formula & space group & system & functional & QTAIM atomic charge q(Os) [e] & local magnetic moment on Os [Bohr magnetons] & trace of the relaxation volume tensor [Å3] & d_min(Os-N) [Å] \\
\hline
ZrN & Fm-3m & Os on Zr's site & DFT (r2SCAN) & 0.87 & 0 & -4.2 & 2.27 \\